ωB97M(2)//PBE0-D3(BJ) predicts that the gas-phase reaction TiEt4 + H2S → TiEt3(SH) + C2H6 (remark: not checked against measurements; the barrier from the reactants' complex may be much higher) has a one-step activation enthalpy at 298 K relative to the separated reactants of 24.8 kJ/mol.
r2SCAN on HSE06 geometries predicts that the Ba-vacancy pair (Ba_Hf–V_O) in baddeleyite-type hafnium dioxide (charge +1, spin 1/2, on the O site with 3 Hf at a mean 2.08 Å, about C1 symmetry, nucleus: Hf with 7 O at 2.01 to 2.27 Å, 4.07 Å from the atom with the most spin) (remark: this charge is never the stable one; the isotropic part lacks core polarization) has a ¹⁷⁷Hf isotropic hyperfine parameter a_iso of 3.24 MHz and a ¹⁷⁷Hf anisotropic hyperfine parameter b (A∥ = a + 2b) of 1.15 MHz.
r2SCAN ΔSCF predicts that an In atom (with a share of the trapped electrons; neighbours O at 2.22, 2.24, 2.25 and 2.31 Å; nearest metal Ga at 2.75 Å; 1.69 Å from the defect) at an O vacancy holding one H (charge -1; as H on metal; the missing O was bonded to 1 In and 2 Ga; nearest metals Ga at 1.6 Å, In at 1.7 Å, Ga at 2.1 Å, Ga at 3.2 Å and Ga at 3.8 Å) in amorphous In-Ga mixed oxide with a molar In-to-Ga ratio of 1:2 (remark: not checked against measurements; a learned potential made the glass; metals trap two of the electrons, and in HSE06 such forms are almost never as stable as charge +1; without the cell's charged background, about 0.2 eV higher per unit of positive charge) has a core-electron binding energy shift ΔCEBE of In 3d from the In mean in the defect-free film of -0.36 eV.
harmonic transition-state theory on RPBE//rev-vdW-DF2 gives the dissociation of adsorbed HCOOH into adsorbed COOH and H on Br-precovered Mo(321) (6.3 Br atoms per nm²) (supercell area of 1.11 nm²) (remark: any barrier to entering the layer is left out) a log10 of the reactive sticking probability at 300 °C, assuming no blocking by the layer of -10.4.
r2SCAN-D4//ωB97X-D3(BJ) gives the pre-reactive complex for the protonolysis reaction MoOCl2F2 + HF → MoOClF3 + HCl in the gas phase (in the singlet electronic state) (remark: not checked against measurements) an enthalpy minus the summed enthalpies of the isolated reactants, all at 298 K of -31.1 kJ/mol.
ωB97X-D3(BJ) predicts that the gas-phase reaction MoO2(NH2)Cl + NH3 → MoO2(NH2)2 + HCl has a first reactant's reacting Mo–Cl bond length of 2.27 Å, a Mayer bond order (MBO) of the reactive Mo–Cl bond in the first reactant of 0.95, a Mo Hirshfeld charge (first reactant) of 0.91 e, a H–N interatomic distance for the bond undergoing reaction in the second reactant of 1.01 Å and a Mayer bond order of the second reactant's reacting hydrogen–nitrogen bond of 1.00.
HSE06 on r2SCAN geometries predicts that an O atom (bonded to 4 In; 3.35 Å from the defect) at an O vacancy (charge +2; the missing O was bonded to 4 In; nearest metals In at 2.4 Å, In at 2.4 Å, In at 2.4 Å, In at 2.5 Å and In at 3.1 Å) in am-In2O3 (remark: such values missed their lab check; a learned potential made the glass) has a C_Q (e²qQ/h) of ¹⁷O of 2.15 MHz.
r2SCAN+rVV10 predicts that a C atom (in a molecule with no bond to the surface; bonded to 3 H and O; one of 3 alike) of intact adsorbed SiPh(OMe)3 on hydroxyl-terminated α-Al2O3(0001) at a bridging OH coverage of 15.3 nm⁻² (at a coverage of 0.73/nm²) has a r(C-H) of 1.09 Å, a r(C-O) of 1.43 Å and a height along the surface normal, measured from the adsorbate-free slab's topmost heavy atom of 3.0 Å.
r2SCAN meta-GGA predicts that an O atom (bonded to 2 In and 1 Ga; to 3 In and 1 Ga without the defect; 3.72 Å from the defect) at interstitial H (charge +1; as a hydroxyl; nearest metals In at 2.5 Å, In at 2.6 Å, In at 2.7 Å, Ga at 2.8 Å and Ga at 2.8 Å) in amorphous In-Ga oxide (In:Ga = 1:1) (remark: not checked against measurements; a learned potential made the glass; includes a lasting rearrangement of the glass; without the cell's charged background, about 0.2 eV higher per unit of positive charge; with the core hole its sign may differ) has an initial-state chemical shift of the O 1s binding energy from its mean in the defect-free film of 0.97 eV and an O 1s binding energy shift without final-state effects, relative to the same atom in the absence of the defect of 0.34 eV.
TASK gives an interstitial O atom near the interface of a HfO2 layer on Si(001) (0.7 Å into the Si from interface 1, the upper (001) face of Si against HfO2, bonded to 2 Hf + 1 Si at charge 0, bonded to 3 Hf at charge -2) (remark: one site in one model; shallow levels aren't counted; the defect moves or rebonds away from this site) a charge state stable for all Fermi levels in the Si band gap of 0.00 e.
r2SCAN on HSE06 geometries predicts that Os on Zr's site in monoclinic ZrO2 (P21/c) (charge -1, spin 1/2, about C1 symmetry, nucleus: Zr with 7 O at 2.06 to 2.26 Å, 3.19 Å from the atom with the most spin) has a local spin population from Voronoi analysis of 0.000 electrons.
r2SCAN-D4//ωB97X-D3(BJ) predicts that the product adduct in the gas-phase ligand-exchange reaction of AlF3 with Ga(CH3)3 to give Al(CH3)F2 and Ga(CH3)2F (in the singlet electronic state) (remark: not checked against measurements) has an enthalpy minus the summed enthalpies of the isolated reactants, all at 298 K of -168.6 kJ/mol.